DFT results

Task: estimate the DFT (PBEsol) result for an arsenic dopant on an oxygen site (As_O) (site 2 of 2) in Nb₄O₅ [P4₂/nmc, no. 137] (1 in 20).
Answer: substitutional energy 6.95 eV

Q: What does MACE-MPA-0+D3(BJ) (machine-learned potential) give for a bismuth dopant on a sulfur site (Bi_S) (site 2 of 3) in titanium trisulphide (TiS₃) [P2₁/m, no. 11] (1 in 24) (remark: doubtful)?
A: The substitutional energy is 1.10 eV.